First-principles data

crystal; functional; remark; thermochemical threshold energy at 0 K [eV]
gas-phase ion-pair dissociation e⁻ + NbCl5 → NbCl4⁺ + Cl⁻ + e⁻; PBE0-D3(BJ)//ωB97X-D3(BJ); not checked against measurements; 7.14